Simulation summary

HSE06 run on α-quartz silicon(IV) oxide (#154), complex formed by the F interstitial and the F interstitial (F_i–F_i), charge -1, spin 1/2, about C1 symmetry, nucleus: Si with 2 F at 1.66 to 1.70 Å and 4 O at 1.68 to 1.85 Å, 1.85 Å from the atom with the most spin (remark: this charge is never the stable one; HSE06, which gave the structure, may spread the hole too far; the isotropic part lacks core polarization) finished: Si-29 contact hyperfine constant = 18.2 MHz, ²⁹Si anisotropic HFCC A_aniso (A∥ = A_iso + 2A_aniso) = 0.24 MHz
HSE06 run on 4H-carborundum (#186), complex formed by O on the C site and O on the C site (O_C–O_C), 4H polytype, charge +1, spin 1/2, on the hexagonal site of C and the hexagonal site of C, about C1 symmetry, nucleus: Si with 4 C at 1.87 to 1.88 Å, 3.01 Å from the atom with the most spin (remark: this charge is never the stable one; the isotropic part lacks core polarization) finished: Si-29 contact hyperfine constant = -37.4 MHz, ²⁹Si anisotropic HFCC A_aniso (A∥ = A_iso + 2A_aniso) = -3.61 MHz
HSE06 run on beta-trisilicon tetranitride, complex formed by the N vacancy and C on the Si site (V_N–C_Si), charge 0, spin 1/2, on the N site with 3 Si at a mean 1.73 Å, about Cs symmetry, nucleus: Si with 3 N at 1.76 to 1.79 Å, 3.34 Å from the atom with the most spin (remark: the isotropic part lacks core polarization) finished: Si-29 contact hyperfine constant = -19.9 MHz, ²⁹Si anisotropic HFCC A_aniso (A∥ = A_iso + 2A_aniso) = -1.45 MHz
DD-PBE0 on HSE06 geometries run on diamond cubic Si (Fd-3m), interstitial C, charge -1, spin 1/2, about Cs symmetry, nucleus: Si with 1 C at 1.80 Å and 3 Si at 2.33 to 2.44 Å, 3.02 Å from the atom with the most spin (remark: the isotropic part lacks core polarization) finished: Si-29 contact hyperfine constant = -67.2 MHz, ²⁹Si anisotropic HFCC A_aniso (A∥ = A_iso + 2A_aniso) = -1.12 MHz